Calculated properties

compound & space group & case & theory & remark & E$_{form}$ [eV atom⁻¹] \\
\hline
Ru4CuNi & P-3m1 & 2 + 2 superlattice & DFT-PBEsol & - & 0.2 \\
SrCo$_{2}$As$_{2}$ & I4/mmm, No. 139 & - & DFT (LDA) & doubtful: it includes the strain energy of another functional's geometry & -0.7 \\
NiPdGeSi & Pm, No. 6 & 1:1 superlattice & DFT-r2SCAN & doubtful: it includes the strain energy of another functional's geometry & -0.4 \\
NbMoSe$_{2}$S$_{2}$ & P$\bar{6}$m2, No. 187 & 2:2 superlattice & PBE+D3(BJ) & - & -0.9 \\
LaCo2Ge2 & I4/mmm & - & vdW-DF-C09 & - & -0.6 \\
HfVO$_{4}$ & P$\bar{4}$2$_{1}$m, No. 113 & 2:2 superlattice & DFT-PBEsol & - & -3.0 \\
Mg$_{4}$S$_{2}$SeTe & Pm, No. 6 & - & SCAN & doubtful: it includes the strain energy of another functional's geometry & -1.4 \\
Co$_{2}$Ni$_{2}$SiGe$_{3}$ & Pm, No. 6 & 1:1 superlattice & DFT-PBEsol & - & -0.4 \\
TaNb3BiAsP2 & Pmm2 & 1 + 1 superlattice & DFT-PBEsol & - & -0.6 \\
Cd$_{4}$SSe$_{2}$Te & Pmmm, No. 47 & - & DFT-PBEsol & - & -0.4 \\
PdCuInBi & P3m1, No. 156 & - & DFT-PBEsol & - & -0.2 \\
Ti$_{2}$W$_{2}$CN & Imm2, No. 44 & - & AM05 & doubtful: it includes the strain energy of another functional's geometry & -0.6 \\
La$_{2}$SbF$_{2}$Cl & P4mm, No. 99 & - & SevenNet-0 (machine-learned potential) & doubtful: it relaxed to a cell whose proportions differ from the given one's by over 8% & -2.7 \\
TaSiC$_{2}$ & P6$_{3}$mc, No. 186 & - & PET-OMAD-S (machine-learned potential) & - & 0.1 \\
FeCo2Ni & P4/mmm & - & MACE-MPA-0 (machine-learned potential) & - & 0.0 \\
GaTe & - & sheet & PBE+D3(BJ) & - & -0.2 \\